DFT results

KNaCdO2 (C2/m)
functional: B3LYP
computed minimum direct energy gap: 2.733 eV
GH: 19.53 GPa
modulus of elasticity (Hill average): 49.26 GPa
Poisson's ratio (Hill): 0.261
polycrystalline P-wave velocity: 3.954 km s⁻¹
polycrystalline shear wave velocity: 2.248 km s⁻¹

wolframite-type ScTaO4, -3% uniaxial strain along [010], other dimensions held
functional: HSE12s+SOC
computed minimum direct energy gap: 6.279 eV
strain energy: 9.451 meV per atom
uniaxial stress σ (positive in tension): -8.849 GPa

Cd5HgS6 (P31m)
functional: HSE06
computed minimum direct energy gap: 1.897 eV

Cu2CrS4 (P-42m), -1% biaxial strain in the (001) plane
functional: HSE06
computed minimum direct energy gap: 1.232 eV

GeSiO4 (Cmmm), +3% shear strain between [001] and [100]
functional: PBEsol0
computed minimum direct energy gap: 5.943 eV

Hf3Ge3N8 (R-3m), +3% biaxial strain in the (11-20) plane, other dimensions held
functional: PBE0
computed minimum direct energy gap: 3.118 eV

PbCd3Se2S2 (C2), +1.5% shear strain between [001] and [010]
functional: HSE06
computed minimum direct energy gap: 2.667 eV

NaAgF6 (R-3m), at 1.5 GPa
functional: SCAN
computed minimum direct energy gap: 2.063 eV

CsScCdI6 (P312)
functional: GW (G0W0@r2SCAN)
computed minimum direct energy gap: 4.380 eV

Au2ZnGeTe4 (I-4)
functional: HISS+SOC
computed minimum direct energy gap: 0.202 eV

SbSCl (P3m1)
functional: MVS
computed minimum direct energy gap: 1.639 eV

Sc3InN4 (Pm-3m), -3% uniaxial strain along [111], other dimensions held
functional: PBEsol
computed minimum direct energy gap: 0.457 eV